- P63/mmc VP(10-10) on Fm-3m LaSe(100): r²SCAN+rVV10 work per unit area to separate the interface into two free surfaces 1.62 J/m², shortest interatomic distance across the interface 2.99 Å, Φ(VP) − Φ(LaSe) 2.69 eV
- InGaAs<sub>2</sub>(001) covered by CaSi: DFT (r2SCAN) interface energy per unit area -0.61 J/m²
- H-terminated diamond(110) covered by LaRh<sub>2</sub>: r²SCAN with HSE06 band edges (remark: this method failed its lab check) n-type Schottky barrier 3.83 eV, p-type Schottky barrier 1.46 eV
- Fe<sub>3</sub>Al(110) (Fm-3m) on MgGeAs<sub>2</sub>(110) (I-42d): r²SCAN+rVV10 with HSE06 band edges (remark: this method failed a lab check: a barrier's change between two metals on one substrate) n-type Schottky barrier 0.52 eV, p-type Schottky barrier 1.00 eV